Computed values

Formula & Space group & System & Functional & Remark & Result \\
\hline
WRu4Al3 & I4/mmm & Cd substituting for Al (site 1 of 2), 1 in 12 & hybrid DFT (HSE06) & - & near-Fermi-level density of states (DOS, window half-width ≈ 0.4 eV) 0.258 states/eV per atom \\
enargite-type Cu3SbS4 & - & I dopant on a S site (site 3 of 3), 1 in 16 & r²SCAN+D4+SOC & - & near-Fermi-level density of states (DOS, window half-width ≈ 0.4 eV) 0.322 states/eV per atom \\
bcc Fe & Im-3m & Sb substituting for Fe, 1 in 32 & DFT (r2SCAN) & - & near-Fermi-level density of states (DOS, window half-width ≈ 0.4 eV) 0.678 states/eV per atom; DOS spin polarization near EF -40.60 %; net μ_spin per cell 78.06 Bohr magnetons; maximum site-projected spin moment 2.646 Bohr magnetons \\
Sr2AuZn3 & Fmmm & Cd dopant on a Zn site (site 2 of 2), 1 in 18 & DFT (r2SCAN) & - & near-Fermi-level density of states (DOS, window half-width ≈ 0.4 eV) 0.592 states/eV per atom \\
A15 V3Pt & Pm-3n & Hf substituting for V, 4.17% Hf & vdW-DF2 & - & near-Fermi-level density of states (DOS, window half-width ≈ 0.4 eV) 1.362 states/eV per atom \\
SnSi3C2Ge2 & Pm & - & HLE17 & - & near-Fermi-level density of states (DOS, window half-width ≈ 0.4 eV) 0.043 states/eV per atom \\
Zr15TiCo8 & Imm2 & - & rev-vdW-DF2 & - & near-Fermi-level density of states (DOS, window half-width ≈ 0.4 eV) 1.127 states/eV per atom \\
MnFeGa12 & Amm2 & Zn dopant on a Ga site (next to 1 Fe and 10 Ga), 1 in 24 & hybrid DFT (HSE06) & doubtful: the cells may differ in a second way, such as a distortion that only some of them made, so their differences needn't come from the stated change & near-Fermi-level density of states (DOS, window half-width ≈ 0.4 eV) 0.208 states/eV per atom \\